Calculated properties

| crystal | space group | system | theory | relative volume variation [%] |
|---|---|---|---|---|
| SnSiNSb | #156 | at 4 GPa | rev-vdW-DF2 | -10.86 |